Task: estimate the DFT-PBEsol result for AgAl (space group P4/mmm) (remark: doubtful: it includes the strain energy of another functional's geometry).
Answer: alloy formation energy referenced to the Fm-3m phases of aluminum and silver -41.09 meV per atom